{"compound": "(CH3)3CNH2(ads) → CH3C(CH2)(CH3)NH2(ads) + H(ads) on Ru(0001) at a C2H5 precoverage of 4.9 nm⁻²", "system": "lateral cell area: 1.02 nm²", "method": "harmonic transition-state theory on rev-vdW-DF2", "remark": "this method missed its lab check on clean surfaces' barriers; the layer has a lower arrangement that the search missed; the layer rearranges into a higher form than its reference, and a lower one may exist; the search may have missed a lower arrangement of the layer; any barrier to entering the layer is left out; may be too fast, as any rise to the separated fragments isn't counted", "log10 of the reaction probability per collision from the gas (300 °C, if the layer doesn't block it)": -6.8}